{"formula": "fluorite-type PtSn2", "xc": "r²SCAN+rVV10", "density [g/cm³]": 10.69, "energy above competing phases [meV/atom]": -15, "cohesive energy [eV/atom]": 4.81, "states at Fermi level [per eV per atom]": 0.30}
{"formula": "TlNi2S2", "sg": "I4/mmm", "xc": "r²SCAN", "density [g/cm³]": 6.99, "energy above competing phases [meV/atom]": 58, "cohesive energy [eV/atom]": 3.85, "states at Fermi level [per eV per atom]": 0.75}
{"formula": "CaRhGe", "sg": "Pnma", "xc": "r²SCAN", "density [g/cm³]": 6.33, "energy above competing phases [meV/atom]": 28, "cohesive energy [eV/atom]": 4.60, "states at Fermi level [per eV per atom]": 0.46}
{"formula": "double perovskite Cs2TlAgCl6", "xc": "r²SCAN+rVV10", "density [g/cm³]": 4.52, "energy above competing phases [meV/atom]": -29, "cohesive energy [eV/atom]": 3.05}
{"formula": "BaMg4Si3", "sg": "P4/mmm", "xc": "r²SCAN", "density [g/cm³]": 2.90, "energy above competing phases [meV/atom]": -11, "cohesive energy [eV/atom]": 3.20, "states at Fermi level [per eV per atom]": 0.11}
{"formula": "Hf2Se", "sg": "C2/m", "xc": "r²SCAN+rVV10", "density [g/cm³]": 11.16, "energy above competing phases [meV/atom]": 149, "cohesive energy [eV/atom]": 6.17, "states at Fermi level [per eV per atom]": 0.42}
{"formula": "KLiBeS2", "sg": "I-4m2", "xc": "r²SCAN", "density [g/cm³]": 2.17, "energy above competing phases [meV/atom]": 45, "cohesive energy [eV/atom]": 3.76}
{"formula": "Y2Ru2Al", "sg": "Cmmm", "xc": "r²SCAN", "density [g/cm³]": 6.40, "energy above competing phases [meV/atom]": 175, "cohesive energy [eV/atom]": 5.22, "states at Fermi level [per eV per atom]": 0.67}
{"formula": "Sc2Ni2In", "sg": "P4/mbm", "xc": "GGA-PBE", "density [g/cm³]": 6.20, "energy above competing phases [meV/atom]": 0, "cohesive energy [eV/atom]": 4.54, "states at Fermi level [per eV per atom]": 0.62}
{"formula": "BaMg2Bi2", "sg": "P-3m1", "xc": "r²SCAN+rVV10", "density [g/cm³]": 5.93, "energy above competing phases [meV/atom]": -98, "cohesive energy [eV/atom]": 2.98, "observed": "density 5.95 g/cm³ (Al2CaSi2 type, X-ray density)"}
{"formula": "BaPtGe", "sg": "P213", "xc": "r²SCAN", "density [g/cm³]": 8.59, "energy above competing phases [meV/atom]": -177, "cohesive energy [eV/atom]": 4.89, "states at Fermi level [per eV per atom]": 0.21}
{"formula": "alpha-quartz GeO2", "sg": "P3121", "xc": "r²SCAN", "density [g/cm³]": 4.26, "energy above competing phases [meV/atom]": 58, "cohesive energy [eV/atom]": 4.95, "observed": "density 4.25 g/cm³ (hexagonal, 298 K), cohesive energy 4.9094 eV per atom (hexagonal, 0 K)"}
{"formula": "ScInS2", "sg": "R-3m", "xc": "r²SCAN", "density [g/cm³]": 4.10, "cohesive energy [eV/atom]": 4.58}
{"formula": "Eu2H3Br", "sg": "P-3m1", "xc": "r²SCAN", "density [g/cm³]": 6.36, "energy above competing phases [meV/atom]": -2, "cohesive energy [eV/atom]": 3.24}
{"formula": "Ba2Ag10S7", "sg": "P1", "xc": "r²SCAN", "density [g/cm³]": 6.33, "energy above competing phases [meV/atom]": 26, "cohesive energy [eV/atom]": 3.42}
{"formula": "Ni2IrZn2", "sg": "C2/m", "xc": "r²SCAN", "density [g/cm³]": 11.89, "energy above competing phases [meV/atom]": 85, "cohesive energy [eV/atom]": 3.97, "states at Fermi level [per eV per atom]": 0.63}
{"formula": "CuCdI3", "sg": "R-3m", "xc": "optB86b-vdW", "density [g/cm³]": 5.78}
{"formula": "Ni3CuAl4", "sg": "Im-3m", "xc": "GGA-PBE", "density [g/cm³]": 5.84, "energy above competing phases [meV/atom]": 13, "cohesive energy [eV/atom]": 4.49, "states at Fermi level [per eV per atom]": 0.33}
{"formula": "NaLuSnO4", "sg": "Pnma", "xc": "r²SCAN+rVV10", "density [g/cm³]": 7.08, "energy above competing phases [meV/atom]": 57, "cohesive energy [eV/atom]": 5.56}
{"formula": "NaPdH", "sg": "P4/mmm", "xc": "r²SCAN", "density [g/cm³]": 5.24, "energy above competing phases [meV/atom]": 44, "cohesive energy [eV/atom]": 2.73, "states at Fermi level [per eV per atom]": 0.13}
{"formula": "Mg2CoNi2Si", "sg": "C2/m", "xc": "r²SCAN", "density [g/cm³]": 5.37, "cohesive energy [eV/atom]": 4.03, "states at Fermi level [per eV per atom]": 0.304}
{"formula": "NiPtAl2", "sg": "P21", "xc": "r²SCAN", "density [g/cm³]": 9.56, "energy above competing phases [meV/atom]": 20, "cohesive energy [eV/atom]": 5.25, "states at Fermi level [per eV per atom]": 0.20}
{"formula": "L12 NbRh3", "xc": "GGA-PBE", "density [g/cm³]": 11.32, "energy above competing phases [meV/atom]": 7, "cohesive energy [eV/atom]": 6.58, "states at Fermi level [per eV per atom]": 0.56}
{"formula": "Pt6P", "sg": "P4/mmm", "xc": "r²SCAN", "density [g/cm³]": 18.61, "energy above competing phases [meV/atom]": 22, "cohesive energy [eV/atom]": 5.55, "states at Fermi level [per eV per atom]": 0.65}